Computed values

## C14H30O22S2Zn (P-1)
r2SCAN+rVV10 results
electron effective mass: 7.60 mₑ